Computed values

Formula	System	Theory	Remark	Result
near-interface As dangling bond backed by Al, Ga and In (one each) in an Al2O3 on As-terminated In0.5Ga0.5As(001) stack	1.0 Å into the In0.5Ga0.5As from interface 2, the lower As-terminated (001) face of In0.5Ga0.5As against Al2O3, total charge 0, reaction: As-H + NH3 → As-NH2 + H2	DFT-HSE06	one path at one site in one model; an end point may not be fully relaxed; more than one step, with one saddle converged; the path dips below its end; not checked against measurements	reverse barrier 0.83 eV
clean W(110)	reaction W(CO)6 → W(CO)5* + CO* (dissociative adsorption), 1.13 nm² cell	RPBE//r2SCAN+rVV10	r2SCAN+rVV10 missed its lab check on barriers; a barrierless path may exist; a higher saddle may lie on the way; a lower path may exist; the saddle covers only a later part of the step; the saddle covers only part of the step	reverse barrier 0.62 eV
OH-terminated amorphous SiO2 (4.1 OH/nm²)	reaction O-SiMe2(NMe2)* + H2O → O-SiMe2(OH)* + HNMe2 (co-reactant's ligand exchange; following O-H* + SiMe2(NMe2)2 → O-SiMe2(NMe2)* + HNMe2; the grafted Si is bonded to one O of the surface), 1.45 nm² cell	rev-vdW-DF2//r2SCAN+rVV10	r2SCAN+rVV10 missed its lab check on barriers; a higher saddle may lie on the way; one patch of a glass that a learned potential made; the saddle covers only a later part of the step; the saddle covers only part of the step	reverse barrier (from the adsorbed products) 0.89 eV
Ge(100)-(2×1):H with one H on each dimer atom	etch step Br(g) → Br (on its neighbour Ge), with none of the surface's bonds parted (the first reaction of Br• near the Ge-Ge back bond of (*Ge)GeBr3; once the site has reacted with 2 HBr), 1.28 nm² cell	RPBE//r2SCAN+rVV10	r2SCAN+rVV10 missed its lab check on barriers; a barrierless path may exist; a lower path may exist; another bond may react more easily; its electronic state is in doubt; semilocal DFT tends to lower or remove radicals' barriers; the etchant has already bound at the start; the saddle covers only part of the step; the saddle may be that of another motion	reverse barrier 0.17 eV